First-principles data

| Compound | Symmetry | Theory | Remark | Result | measured |
|---|---|---|---|---|---|
| TiV2C3 | C2/m, #12 | r²SCAN+Gutzwiller | - | mass enhancement by the Gutzwiller approximation 1.08; electronic heat capacity coefficient γ by the Gutzwiller approximation, per formula unit 6.9 mJ/(mol K²); root-mean-square local moment along one axis by the Gutzwiller approximation, on the most magnetic site 1.677 μB | - |
| (131)-oriented KCl5 surface | P-1, #2 | r²SCAN+rVV10 | - | surface energy 0.20 J/m² | - |
| CaMg2Pd | Cmcm | derived from r²SCAN and from the RPA on formation and cohesion (on r²SCAN's orbitals) | - | disagreement between the RPA's formation energy and the functional's 0.016 eV per atom | - |
| ZnIn2SnSb4 | I-42m | r²SCAN+rVV10 | - | energy of formation -0.14 eV per atom | - |
| AgHg2AlS4 | I-42m, #121 | hybrid DFT (HSE06) | - | calculated least direct gap 1.57 eV; calculated band gap with spin-orbit coupling 1.54 eV | - |
| T2-MgAl2C2 | P-3m1 | AFQMC on cohesion (with the RPA's size correction) | - | cohesive energy by AFQMC 4.952 eV per atom; share of the cohesive energy that comes from correlation 34 % | - |
| CuZnMo2O8 | P1, #1 | r²SCAN+U | - | bulk modulus 68 GPa | - |
| MgCdSi2P4 | I-4 | DFT (r2SCAN) | - | net moment 0.00 μB per atom | - |
| Mn4Co5Ga | R-3m, #166 | DFT (r2SCAN) | the magnetic order is undecided | largest atomic moment 3.16 μB; magnetisation 0.00 T; size of the spin polarisation at Fermi level 0.00 %; lead of parallel spins over the best other order -2 meV per magnetic atom | - |
| Th3SiBi2 | P-3m1, #164 | the RPA on formation and cohesion (on r²SCAN's orbitals) | - | formation energy by the RPA -0.70 eV per atom | - |
| AlTiN2 | P4/mmm | DFT (r2SCAN) | - | bulk modulus 279 GPa | - |
| TaMoCo6 | P-6m2, #187 | DFT (r2SCAN) | - | energy of formation 0.01 eV per atom | - |
| GdNi3Al9 | R32, #155 | DFT (r2SCAN) | - | energy of formation -0.54 eV per atom | - |
| C15 TaCo2 | Fd-3m | DFT (r2SCAN) | - | density 12.89 g/cm³; energy above competing phases 34 meV/atom; cohesive energy 5.91 eV/atom; states at Fermi level 0.68 per eV per atom | TaCo2 (α, MgZn2 type, P63/mmc): density 12.73 g/cm³ (X-ray density, X-ray diffraction) |
| BaLa3MgAlO8 | Amm2, #38 | an optimally tuned hybrid (PBE-based, with a spin-orbit correction) | - | calculated excess of the least direct gap over the band gap, by the optimally tuned hybrid 0.06 eV | - |
| Zn2OS | I-42d, #122 | DFT (r2SCAN) | - | bulk modulus 108 GPa | - |
| L10 TiHg | P4/mmm, #123 | DFT (LDA) | - | bulk modulus 138 GPa | - |
| Au2BrCl3 | P-1 | r²SCAN+rVV10 | - | density 6.25 g/cm³; energy above competing phases 72 meV/atom; cohesive energy 2.46 eV/atom | - |
| CrWSe4 | P-6m2, #187 | r²SCAN+rVV10 | - | volume 20.6 Å³ per atom | - |
| ditungsten trinitride | Cm, #8 | DFT (r2SCAN) | - | density 12.52 g/cm³; energy above competing phases -112 meV/atom; cohesive energy 6.62 eV/atom; states at Fermi level 0.02 per eV per atom | - |
| LaCo2AsN | Cmcm, #63 | DFT (r2SCAN) | - | bulk modulus 139 GPa | - |
| Bi2InSe4I | C2/m, #12 | r²SCAN+rVV10 | - | energy of formation -0.53 eV per atom | - |
| (011)-oriented AgAlTeSe surface | I2_12_12_1, #24 | DFT (r2SCAN) | - | surface energy 0.31 J/m² | - |
| TbCoGa4Ge | P4/mmm, #123 | DFT (r2SCAN) | - | density 7.89 g/cm³; energy above competing phases 37 meV/atom; states at Fermi level 0.45 per eV per atom | - |